PBEsol run on Si: silicon with 1 Ni, 1 P and 2 H added, and 2 Si removed, structure 12856c finished: energy change from the start = -0.30 eV